Calculated properties

(110)-oriented orthorhombic HgGeSe surface (space group Pmn21), 6.6-Å-thick slab
functional: PBEsol
valence band maximum below the vacuum level: 4.6 eV

(100)-oriented baddeleyite-type TaNO surface, 9.8-Å-thick slab
functional: r²SCAN
valence band maximum below the vacuum level: 7.1 eV

(10-10)-oriented trigonal ScGaAl2O6 surface (space group P-3m1), 5.4-Å-thick slab
functional: vdW-DF2
valence band maximum below the vacuum level: 6.7 eV

(100)-oriented monoclinic Ga3P2As surface (space group C2/m), 11.8-Å-thick slab
functional: HSE06
valence band maximum below the vacuum level: 5.0 eV

(001)-oriented tetragonal HfFeGe surface (space group P4/nmm), 6.2-Å-thick slab
functional: r²SCAN
valence band maximum below the vacuum level: 3.5 eV

Al5NP3As (space group Imm2), (100) surface, 7.5 Å film
functional: LDA
valence band maximum below the vacuum level: 5.3 eV

(001)-oriented triclinic CuZn2P2O8 surface (space group P-1), 6.1-Å-thick slab
functional: HSE06
valence band maximum below the vacuum level: 8.8 eV

(100)-oriented tetragonal Ag5F4Br surface (space group I4/m), 3.9-Å-thick slab
functional: PBEsol
valence band maximum below the vacuum level: 5.6 eV

InRhBr6 (space group C2), sheet, 1 layer
functional: HSE06+D3
valence band maximum below the vacuum level: 7.6 eV

RbScS2, (11-20) film, about 10 Å thick, with K for the outermost Rb
functional: HSE06
valence band maximum below the vacuum level: 5.0 eV

tetragonal TlCuS (space group P4/nmm), two-dimensional crystal, 2-layer
functional: HSE06
valence band maximum below the vacuum level: 3.4 eV

(11-20)-oriented hexagonal SrZnOTe surface (space group P63mc), 4.2-Å-thick slab
functional: HISS
valence band maximum below the vacuum level: 5.9 eV

(11-20)-oriented rhombohedral Na3LaCl6 surface (space group R-3), 3.5-Å-thick slab
functional: PBEsol
valence band maximum below the vacuum level: 7.1 eV

Li2PdI6, K_Li center in a sheet, 1 of 8 replaced
functional: HSE06
valence band maximum below the vacuum level: 6.8 eV

monoclinic ordered HfS1.5Te0.5 (space group Pm), two-dimensional crystal, 2-layer
functional: r2SCAN+rVV10
remark: doubtful
valence band maximum below the vacuum level: 5.1 eV

CdHg2Zn2Se5 (space group Imm2), (010) surface, 8.3 Å film
functional: PBEsol
valence band maximum below the vacuum level: 5.4 eV

(110)-oriented tetragonal SrPdTe surface (space group I41md), 18.8-Å-thick slab
functional: r2SCAN+rVV10
valence band maximum below the vacuum level: 3.7 eV

CaPb2O2Cl2, sheet
functional: PBEsol
valence band maximum below the vacuum level: 6.1 eV

rhombohedral Ga2SnI6 (space group R3), two-dimensional crystal, number of layers: 1
functional: rVV10
valence band maximum below the vacuum level: 6.1 eV

(110)-oriented tetragonal ordered Cs0.8K0.2Au surface (space group P4/mmm), 11.7-Å-thick slab
functional: TASK
valence band maximum below the vacuum level: 3.3 eV

(010)-oriented orthorhombic IrAsTe surface (space group Pca21), 18.5-Å-thick slab
functional: r2SCAN+D3(BJ)
valence band maximum below the vacuum level: 5.1 eV

(001)-oriented orthorhombic TlO4Cl surface (space group Pnma), 7.5-Å-thick slab
functional: r²SCAN
valence band maximum below the vacuum level: 7.7 eV

(001)-oriented orthorhombic CaZrO3 surface (space group Pnma), 11.1-Å-thick slab
functional: PBEsol
valence band maximum below the vacuum level: 5.9 eV

Zr2TiS3Se3, two-dimensional crystal
functional: TM
valence band maximum below the vacuum level: 5.8 eV